Simulation summary

According to r2SCAN, Ni5SiB in P4/mmm has a ΔE_f of -0.34 eV/atom.
According to r2SCAN, PuPd2O6 in P-31m has a ΔE_f of -1.48 eV/atom.
At the r2SCAN level, Hg2LiIO6 in R-3 shows a ΔE_f of -0.67 eV/atom.
According to r2SCAN, Pd9Y2Sb in P4/mmm has a ΔE_f of -0.72 eV/atom.
At the r2SCAN level, Zn7PtSr2 in P-4m2 shows a ΔE_f of -0.35 eV/atom.
According to r2SCAN+rVV10, InLaGeSe4 in P21 has a ΔE_f of -1.06 eV/atom.
At the r2SCAN level, PtNi2Ge in Cmcm shows a ΔE_f of -0.21 eV/atom.
At the r2SCAN+rVV10 level, Sr3GeBr2 in Immm shows a ΔE_f of -1.56 eV/atom.
According to r2SCAN, Y4MgS5 in I4/m has a ΔE_f of -2.10 eV/atom.
According to r2SCAN, InNi5Sr in R-3m has a ΔE_f of -0.07 eV/atom.
According to r2SCAN+rVV10, C12H12CoN8O2 in P21/c has a ΔE_f of -0.04 eV/atom.
According to r2SCAN+rVV10, K2SBr6 in Fm-3m has a ΔE_f of -0.90 eV/atom.
At the r2SCAN level, Ca3Ga2 in Immm shows a ΔE_f of -0.44 eV/atom.
At the r2SCAN level, Cr3SrK2H12 in R-3m shows a ΔE_f of -0.24 eV/atom.
At the r2SCAN+rVV10 level, mercurous nitrate in P21 shows a ΔE_f of -0.38 eV/atom.
According to r2SCAN+U, MnLi4F7 in P-1 has a ΔE_f of -3.04 eV/atom.